Simulation summary

Crystal	Space group	Method	Heat of formation [eV/atom]
RbWF7	R3	DFT-PBE	-2.79
LaMn3N	Pm-3m	DFT-r2SCAN	-0.01
KCuFeS2	I-4m2	DFT-r2SCAN	-0.78
Cu3CdFe4O12	Im-3	DFT-r2SCAN	-1.21
CePtSi2	P4/nmm	DFT-r2SCAN	-0.68
Pt2Sn3	P63/mmc	DFT-PBE	-0.49
Fe2VAl	Cmmm	DFT-r2SCAN	-0.20
BaPtH4	C2/c	DFT-r2SCAN	-0.66
Yb2FeAl3	R-3m	DFT-r2SCAN	-0.37
Mn2Fe(CN)6	P-31m	DFT-r2SCAN	0.01
Cs2Ga2U3O13	R-3m	r2SCAN+U	-2.75
CsCrCl3	C2/c	r2SCAN+U	-1.78
Y2Co2SnC	Immm	DFT-r2SCAN	-0.39
KFeCl3	Pnma	DFT-PBE	-1.25
Rb2LiVO4	I-4	DFT-r2SCAN	-2.41
HgCdAsBr2	P21/c	r2SCAN+rVV10	-0.58